DFT results

HSE06+BSE predicts that ZrSnO4 (space group I-4m2) (+2.4% biaxial strain in the (001) plane, other dimensions held) has an electron–hole binding energy of the lowest direct excitonic state of 0.430 eV, an EX (lowest bright state) of 4.337 eV and a refractive index at 589 nm including excitonic effects of 2.118.
r2SCAN meta-GGA predicts that orthorhombic Ba2Au4ZnGaIn2 (space group C222) has an E_form of -0.6 eV/atom.